Within r2SCAN-D4//ωB97X-D3(BJ), gaseous Cu(MeCp)2⁺ (triplet, cation of: bis(methylcyclopentadienyl)copper) (remark: a ground state's spin is unsure) is found to have a singlet–triplet electronic energy gap (ES − ET) of 0.13 eV.